According to PET-OMat-S (machine-learned potential), Fe_Mn in AlB2-type MnB₂ (No. 191) (sublattice concentration 1/8) has a substitution energy of 0.69 eV.
At the DFT (r2SCAN) level, SiCO₄ (No. 20) shows a volume of 10.1 Å3/atom.